hydroxylated anatase TiO2(001), with 4.7 terminal OH per nm², surface Ti atom (bonded to 5 O, and to Cl of the adsorbate; 1.6 Å below the adsorbate-free surface's top heavy atom; one of 2 alike) beside intact adsorbed Si(nPr)Cl3, coverage 0.78 per nm² by HSE06 ΔSCF on r2SCAN+rVV10 geometries (remark: its lab check passed, but had no case like this; the real surface's full reconstruction is left out; its calibration, in a metal, may not carry over; less sure for a transition metal in a compound) => core-level Ti 2p3/2 binding energy (from the vacuum level of the adsorbate-free surface, calibrated to one measured line) 463.73 eV
wurtzite aluminium nitride in P6₃mc, N interstitial, charge +3, Cs symmetry, local vibrational mode: the only one, mainly a stretch of N-N by HSE06 at r2SCAN's lattice => harmonic wavenumber 2323 cm-1
Zn-substituted perovskite SrHfO₃ (1 Zn on Sr sites per 8 formula units), unstressed, Pm symmetry, axes ordered a ≤ b ≤ c (pseudocubic) by DFT-PBEsol (remark: the same calculation in PBEsol on the r2SCAN+rVV10 structure missed its lab check) => optical permittivity along a 4.52, optical permittivity along b 4.44, optical permittivity along c 4.42
amorphous In-Ga-Zn oxide (In:Ga:Zn = 1:4:1), O atom (bonded to 2 In and 1 Ga; 2.98 Å from the defect) at an O vacancy holding two H (charge +2; as one H on metal and a hydroxyl; the missing O was bonded to 1 In, 1 Ga and 1 Zn; nearest metals Ga at 2.0 Å, In at 2.2 Å, Zn at 2.2 Å, Ga at 3.2 Å and Ga at 3.8 Å) by DFT (r2SCAN) (remark: such values missed their lab check; a learned potential made the glass) => quadrupole coupling C_Q of ¹⁷O 6.57 MHz, field-gradient asymmetry η 0.53
HfO₂(001) (monoclinic, aminated, 3.8 bridging NH₂ + 3.8 bridging OH per nm²), surface N atom (bonded to 2 H and Hf, and to F of the adsorbate; 1.1 Å above the adsorbate-free surface's top heavy atom) beside reacted F2 (split into F (on N) and F (on Hf)), θ = 0.95 nm⁻² by HSE06 ΔSCF on r2SCAN+rVV10 geometries (remark: its lab check passed, but had no case like this; the surface is metastable, as it has a lower form; other products may be lower; less sure, as electrons probably drifted into a level that the hole pulls down) => core-level N 1s binding energy (from the vacuum level of the adsorbate-free surface, calibrated to one measured line) 407.21 eV
molecular O₂ at an interstitial site in a-Ga₂O₃ by DFT (r2SCAN) (remark: a learned potential made the glass; not checked against measurements; only 4 of 8 sites gave a value; it may sooner change its charge at most sites; a lower hop is often missed; one hop doesn't show how mobile it is; the sites that gave a value needn't be typical) => standard deviation over sites beside voids of the lowest single-hop barrier (charge 0, O2 moves to another place) 0.67 eV
amorphous In-Ga oxide (In:Ga = 1:2), O atom (neighbours Ga at 1.81 Å (which has 4 O), Ga at 1.85 Å (4 O), Ga at 1.91 Å (4 O)), defect-free, quenched sample 7 by r2SCAN ΔSCF (remark: not checked against measurements; a learned potential made the glass) => core-level O 1s binding-energy shift (relative to its element's mean in the defect-free film) 0.41 eV
zinc-blende CdTe in F-43m, Cl on Te's site next to interstitial H, charge 0, Cs symmetry, local vibrational mode: the 3rd highest of 4, a bend or wag of H across its bonds to Cd and Cd by DFT (r2SCAN) => isotope shift of the harmonic wavenumber (D in place of the defect's H) -128.5 cm-1, harmonic H/D wavenumber ratio (D in place of the defect's H) 1.402